Calculated properties

## zinc-blende InAs (F-43m, No. 216), chromium at the indium position (Cr_In)
r²SCAN+rVV10, against HSE06's band edges results
donor CTL below the CB minimum: 0.27 eV
ionisation energy of the defect's deepest level with respect to the closer band edge: 0.16 eV

## scheelite-type ErVO4, nickel interstitial (Ni_i)
r²SCAN, against HSE06's band edges results
remark: 4f levels left out
donor CTL below the CB minimum: 1.13 eV
ionisation energy of the defect's deepest level with respect to the closer band edge: 1.37 eV

## orthorhombic Cd3BeO4 (Pmn2_1, No. 31), silver at the cadmium position (Ag_Cd)
r²SCAN, against HSE06's band edges results
donor CTL below the CB minimum: 1.31 eV
EA − EV: 1.40 eV
ionisation energy of the defect's deepest level with respect to the closer band edge: 0.52 eV

## tetragonal ordered Sn0.5Ge0.25Si0.25 (I-42d, No. 122), phosphorus interstitial (P_i)
r²SCAN, against HSE06's band edges results
donor CTL below the CB minimum: 0.17 eV
EA − EV: 0.43 eV
ionisation energy of the defect's deepest level with respect to the closer band edge: 0.17 eV

## monoclinic Sr5Ga6O14 (P2_1/c, No. 14), antimony at the gallium position (Sb_Ga)
r²SCAN, against HSE06's band edges results
donor CTL below the CB minimum: 2.20 eV
ionisation energy of the defect's deepest level with respect to the closer band edge: 2.22 eV

## orthorhombic BaSiO3, beryllium at the silicon position (Be_Si)
r²SCAN, against HSE06's band edges results
donor CTL below the CB minimum: 5.12 eV
EA − EV: 2.63 eV
ionisation energy of the defect's deepest level with respect to the closer band edge: 2.82 eV

## rhombohedral Bi3ScO6 (R-3, No. 148), nickel interstitial (Ni_i)
r²SCAN, against HSE06's band edges results
donor CTL below the CB minimum: 1.19 eV
EA − EV: 2.63 eV
ionisation energy of the defect's deepest level with respect to the closer band edge: 1.19 eV

## orthorhombic WO3 (Pbcm, No. 57), vanadium at the tungsten position
r²SCAN, against HSE06's band edges results
donor CTL below the CB minimum: 1.63 eV
EA − EV: 1.27 eV
ionisation energy of the defect's deepest level with respect to the closer band edge: 1.27 eV

## La2Ti2O7 (P21), interstitial Na
r²SCAN, against HSE06's band edges results
donor CTL below the CB minimum: 0.40 eV
ionisation energy of the defect's deepest level with respect to the closer band edge: 0.40 eV

## ilmenite-type ZnTiO3 (R-3, No. 148), copper interstitial (Cu_i)
r²SCAN, against HSE06's band edges results
donor CTL below the CB minimum: 0.77 eV
ionisation energy of the defect's deepest level with respect to the closer band edge: 2.27 eV

## trigonal AcH2I (P-3m1, No. 164), phosphorus at the iodine position (P_I)
r²SCAN+rVV10, against HSE06's band edges results
donor CTL below the CB minimum: 2.08 eV
ionisation energy of the defect's deepest level with respect to the closer band edge: 1.43 eV

## orthorhombic Ag2CdSiS4 (Pmn2_1, No. 31), copper at the silver position (Cu_Ag)
r²SCAN, against HSE06's band edges results
donor CTL below the CB minimum: 2.00 eV
ionisation energy of the defect's deepest level with respect to the closer band edge: 0.20 eV
peak emission energy Eem of the defect: 1.78 eV
classical capture barrier: 3.65 eV